Simulation summary

Compound, Space group, System, Theory, Result
trigonal ScHf2N3, No. 164, -, DFT (PBEsol), ω_log 32.1 meV; London magnetic penetration depth of the defect-free crystal 34 nm; clean-limit coherence length 404 nm; relative width of the superconducting gap distribution on the Fermi surface 49 %; electron–phonon coupling constant times mean square phonon energy 958 meV²
FeB-type TiSi, No. 62, -, DFT (PBEsol), ω_log 29.9 meV; electron–phonon coupling constant times mean square phonon energy 135 meV²
rhombohedral ScZrN2, No. 166, spin-orbit: if heavy, r2SCAN meta-GGA, "ω_log 39.3 meV; clean-limit London penetration depth (r2SCAN, with any spin-orbit correction) 37 nm; r2SCAN superconducting coherence length in the clean limit, including any spin-orbit correction 186 nm; superconducting gap variation across the Fermi surface (r2SCAN, SOC-corrected where applicable) 36 %; λ⟨ω²⟩ (r2SCAN, with any SOC correction) 1150 meV²"
tetragonal Th2NiC2, No. 139, -, DFT (PBEsol), ω_log 28.6 meV; electron–phonon coupling constant times mean square phonon energy 367 meV²
Th3C2O, Immm, -, DFT (PBEsol), ω_log 26.0 meV; London magnetic penetration depth of the defect-free crystal 47 nm; clean-limit coherence length 289 nm; relative width of the superconducting gap distribution on the Fermi surface 62 %; electron–phonon coupling constant times mean square phonon energy 555 meV²
ScZr3N4, R-3m, spin-orbit: if heavy, r2SCAN meta-GGA, "ω_log 31.9 meV; clean-limit London penetration depth (r2SCAN, with any spin-orbit correction) 38 nm; r2SCAN superconducting coherence length in the clean limit, including any spin-orbit correction 73 nm; superconducting gap variation across the Fermi surface (r2SCAN, SOC-corrected where applicable) 45 %; λ⟨ω²⟩ (r2SCAN, with any SOC correction) 1167 meV²"
YZr3N4, Pm-3m, -, DFT (PBEsol), ω_log 33.1 meV; London magnetic penetration depth of the defect-free crystal 33 nm; clean-limit coherence length 162 nm; relative width of the superconducting gap distribution on the Fermi surface 48 %; electron–phonon coupling constant times mean square phonon energy 984 meV²
ThSi2-type YSi2, -, -, DFT (PBEsol), ω_log 16.0 meV; London magnetic penetration depth of the defect-free crystal 46 nm; clean-limit coherence length 147 nm; relative width of the superconducting gap distribution on the Fermi surface 24 %; electron–phonon coupling constant times mean square phonon energy 411 meV²
LiSc3S4, C2/m, spin-orbit: if heavy, r2SCAN meta-GGA, "ω_log 22.7 meV; clean-limit London penetration depth (r2SCAN, with any spin-orbit correction) 55 nm; r2SCAN superconducting coherence length in the clean limit, including any spin-orbit correction 3735 nm; λ⟨ω²⟩ (r2SCAN, with any SOC correction) 229 meV²"
LiPd3In4, Im-3m, -, r2SCAN meta-GGA, ω_log 8.1 meV; clean-limit London penetration depth (r2SCAN) 40 nm; coherence length ξ of the defect-free superconductor calculated with the r2SCAN functional 1056 nm; r2SCAN-calculated λ × mean-squared phonon energy 74 meV²
Sc4GaS3, P63/mmc, spin-orbit: if heavy, r2SCAN meta-GGA, "ω_log 10.6 meV; clean-limit London penetration depth (r2SCAN, with any spin-orbit correction) 86 nm; r2SCAN superconducting coherence length in the clean limit, including any spin-orbit correction 87 nm; superconducting gap variation across the Fermi surface (r2SCAN, SOC-corrected where applicable) 89 %; λ⟨ω²⟩ (r2SCAN, with any SOC correction) 236 meV²"
Hf3CSb, Cmcm, -, DFT (PBEsol), ω_log 16.3 meV; electron–phonon coupling constant times mean square phonon energy 256 meV²
tetragonal Sr10Sb4O3, No. 139, -, DFT (PBEsol), ω_log 12.1 meV; London magnetic penetration depth of the defect-free crystal 109 nm; clean-limit coherence length 2700 nm; electron–phonon coupling constant times mean square phonon energy 119 meV²
orthorhombic La2Pt3Si, No. 25, -, DFT (PBEsol), ω_log 8.5 meV; London magnetic penetration depth of the defect-free crystal 71 nm; clean-limit coherence length 247 nm; relative width of the superconducting gap distribution on the Fermi surface 100 %; electron–phonon coupling constant times mean square phonon energy 99 meV²
Ca2Rh3Ge, R-3m, -, DFT (PBEsol), ω_log 14.7 meV; London magnetic penetration depth of the defect-free crystal 57 nm; clean-limit coherence length 3777 nm; electron–phonon coupling constant times mean square phonon energy 98 meV²
rocksalt YS, -, -, DFT (PBEsol), ω_log 16.1 meV; London magnetic penetration depth of the defect-free crystal 36 nm; clean-limit coherence length 322 nm; relative width of the superconducting gap distribution on the Fermi surface 60 %; electron–phonon coupling constant times mean square phonon energy 230 meV²
Sr3Mg6In5, Immm, -, DFT (PBEsol), ω_log 9.7 meV; London magnetic penetration depth of the defect-free crystal 71 nm; clean-limit coherence length 816 nm; electron–phonon coupling constant times mean square phonon energy 90 meV²
monoclinic ScAg5, No. 12, spin-orbit: if heavy, r2SCAN meta-GGA, "ω_log 10.7 meV; λ⟨ω²⟩ (r2SCAN, with any SOC correction) 45 meV²"
orthorhombic Ho2NiSi, No. 38, -, DFT (PBEsol), ω_log 11.4 meV; London magnetic penetration depth of the defect-free crystal 93 nm; clean-limit coherence length 1213 nm; electron–phonon coupling constant times mean square phonon energy 106 meV²
LaZnGa3, I4mm, spin-orbit: if heavy, r2SCAN meta-GGA, "ω_log 10.9 meV; λ⟨ω²⟩ (r2SCAN, with any SOC correction) 69 meV²"
HoCd2, P6/mmm, -, DFT (PBEsol), ω_log 8.5 meV; London magnetic penetration depth of the defect-free crystal 44 nm; clean-limit coherence length 1343 nm; electron–phonon coupling constant times mean square phonon energy 44 meV²
orthorhombic LaZn2, No. 74, -, DFT (PBEsol), ω_log 9.3 meV; London magnetic penetration depth of the defect-free crystal 70 nm; clean-limit coherence length 69 nm; relative width of the superconducting gap distribution on the Fermi surface 24 %; electron–phonon coupling constant times mean square phonon energy 102 meV²
face-centered cubic Rh, -, spin-orbit: if heavy, r2SCAN meta-GGA, "ω_log 21.2 meV; clean-limit London penetration depth (r2SCAN, with any spin-orbit correction) 23 nm; r2SCAN superconducting coherence length in the clean limit, including any spin-orbit correction 1254 nm; λ⟨ω²⟩ (r2SCAN, with any SOC correction) 200 meV²"
rhombohedral Ir3S8, No. 148, -, DFT (PBEsol), ω_log 20.7 meV; London magnetic penetration depth of the defect-free crystal 140 nm; clean-limit coherence length 71 nm; relative width of the superconducting gap distribution on the Fermi surface 72 %; electron–phonon coupling constant times mean square phonon energy 396 meV²